First-principles data

* MoSTe, Sb_Mo defect (8-fold site) in a sheet, on 1 of 12 sublattice sites: PBEsol (remark: doubtful: the moment doesn't fit the electron count, so bands are partly filled on this k-mesh) total spin moment ms of the cell 0.502 μB, largest atomic spin magnetic moment 0.057 μB
* In2S2Se (space group C2/c), (001) surface, 6.0 Å film: HSE06 electron affinity 4.35 eV
* NaRaAgAs2 (space group F222): r2SCAN mean atomic volume 25.7 Å3/atom
* Sr8PtBi5 (space group I-4), V_Bi^{0} defect (site 2 of 2), 28 atoms per supercell, pure elements as reference: PET-OMat-S (machine-learned potential) ΔEf 1.28 eV
* BeZnS2 (space group Cm): HSE06 harmonic mean of the directional hole effective masses 0.470 m_0
* Pb2Ti3O8 (space group P-1), Ga_Pb defect, on 1 of 4 sublattice sites: PBEsol (remark: doubtful: the moment doesn't fit the electron count, so bands are partly filled on this k-mesh) total spin moment ms of the cell 0.626 μB, largest atomic spin magnetic moment 0.112 μB
* Y2PTe (space group P63/mmc): HSE06 calculated energy gap 0.00 eV
* Au5Cu6Zn (space group Immm), (0 0 1) facet, t_film = 11.8 Å: vdW-DF2 WF 5.16 eV
* InGa4P2Sb3 (space group R3m): r2SCAN DOS within ~0.2 eV of EF 0.027 states/eV per atom
* Ba4Ag2Ga (space group R-3m), Pb_Ag defect, on 1 of 8 sublattice sites: MACE-MPA-0 (machine-learned potential) ΔE_sub -0.59 eV
* Ba2Pt4NiGe3 (space group P-4m2), V_Pt^{0} defect (site 1 of 3), 30-atom supercell: r2SCAN average outward breathing displacement of the defect's nearest neighbours 0.045 Å, maximum atomic displacement in the host lattice 0.182 Å
* GaAl3P3As, (11-20) slab, ~10 Å thick, indexed on the ordered crystal's axes, outermost As replaced by N: optPBE-vdW electron affinity 3.87 eV